Simulation summary

Experimentally, unstrained HfN (Fm-3m) has a density of 13840 kg/m³, or 13.84 g/cm³. Within GGA-PBEsol, δ-HfN (-1.2% biaxial strain in the (001) plane) is found to have a density of 14.40 g cm⁻³, an average distance from each atom to its closest neighbor of 2.218 angstrom, a minimum first-shell coordination distance d_min of N of 2.218 angstrom, a longest N–X distance (X = first-shell neighbor) of 2.255 angstrom and an out-of-plane strain normal to (001) of 0.434 %. tetragonal Pb2BiTaO6 (lead bismuth tantalum oxide) (P4/mmm) was studied in r²SCAN, where its density equals 9.832 g cm⁻³, its average distance from each atom to its closest neighbor equals 2.226 angstrom, its cell length a equals 4.230 angstrom, its unit-cell parameter c equals 8.496 angstrom and its Pb-site bond length averaged over the 12 nearest neighbours equals 2.999 angstrom. When Ba2YBiO6 (Fm-3m) is measured, a = 8.568 Å (ordered perovskite). double perovskite Ba2YBiO6 (Fm-3m) was studied in GGA-PBEsol, where its density equals 7.065 g cm⁻³, its average distance from each atom to its closest neighbor equals 2.289 angstrom, its cell length a equals 8.566 angstrom and its Bi-site bond length averaged over the 6 nearest neighbours equals 2.092 angstrom. Within GGA-PBE, hexagonal Ti3P2Te3 (P-62m) is found to have a density of 6.064 g cm⁻³, an average distance from each atom to its closest neighbor of 2.726 angstrom, a cell length a of 7.924 angstrom, a unit-cell parameter c of 2.963 angstrom and a Te-site bond length averaged over the 3 nearest neighbours of 2.782 angstrom.